HSE06 run on orthorhombic ordered Sn0.375Si0.125Ge0.5 (Amm2, No. 38), -0.5% (100) biaxial strain finished: strain energy E_s = 0.544 meV atom⁻¹, mean in-plane stress (negative in compression) = -0.667 GPa
PET-MAD-S 1.6 (machine-learned potential) run on hexagonal AlRuMo4N2 (P-6m2, No. 187) finished: bulk modulus B = 234 GPa
rVV10 run on trigonal MgPb2I6 (P-31m, No. 162) finished: bulk modulus B = 17 GPa
PBEsol run on rhombohedral strontium nitride bromide (R3m, No. 160) finished: shear modulus (VRH average) = 27.53 GPa, Young's modulus (Voigt–Reuss–Hill average) = 69.55 GPa, C11 = 91.00 GPa, C12 = 33.69 GPa, C13 = 22.75 GPa
r²SCAN run on orthorhombic Al3Ni5 (Cmmm, No. 65), -1% (100) biaxial strain finished: average volume per atom = 11.3 Å³ per atom
HSE06 run on Cu2CoSiSe2Te2 (C2) (remark: not the ground state) finished: theoretical band gap = 1.04 eV
WC run on hexagonal Al3MnTiHf2 (P6mm, No. 183), +2% uniaxial deformation along [11-20] finished: density of electronic states g(E) within roughly 0.2 eV on either side of the Fermi level = 0.778 states/eV per atom, spin polarisation near the Fermi level = 27.47 %, largest on-site spin moment = 2.456 Bohr magnetons
HSE06 run on hexagonal ordered Mo0.25W0.75N2 (P-6m2, No. 187) finished: formation enthalpy = -0.27 eV/atom